First-principles data

Cd2InTaN4 (I-4) by HSE06 -> net moment 0.00 μB/atom
ScGaO3 (I-4m2) by r²SCAN -> volume 11.6 Å³/atom
Cd4SbP3 (Pc) by r2SCAN+rVV10 -> shear modulus 28 GPa, Young's modulus 72 GPa
Ca5Ti4O13 (Cmc21) by r²SCAN -> energy of formation -3.44 eV/atom